First-principles data

Compound & Space group & Case & Method & Result \\
\hline
cubic Laves phase NbCr$_{2}$ & - & uniaxially strained by +1.6% along [001] & DFT (r2SCAN) & N(E) within ~0.2 eV of E$_{F}$ 0.996 states/eV per atom; total energy per atom referenced to zero strain 1.610 meV per atom; applied uniaxial stress (σ > 0 for tension) 2.508 GPa \\
cubic Zr$_{3}$In & Pm$\bar{3}$n & - & TPSS & N(E) within ~0.2 eV of E$_{F}$ 1.153 states/eV per atom \\